DFT results

## Rb2SeCl4IBr (I4mm)
BLYP results
remark: doubtful: the cell and its end members may not have kept one structure
excess enthalpy over a mechanical mixture of I4/mmm Rb2SeCl4Br2 and I4/mmm Rb2SeCl4I2: 2.131 meV/atom